compound & symmetry & theory & remark & E$_{form}$ [eV per atom] \\
\hline
Ba3AsBr3 & No. 221 & r²SCAN+D3(BJ) & - & -2.27 \\
HfZr$_2$NbN$_4$ & P3m1, no. 156 & N12 & - & -1.49 \\
Ti2AlN & R3m & SevenNet-l3i5 (machine-learned potential) & - & -1.19 \\
BePb$_2$SSe$_2$ & P$\bar{3}$m1, no. 164 & HSE06 & doubtful: it includes the strain energy of another functional's geometry & -0.39 \\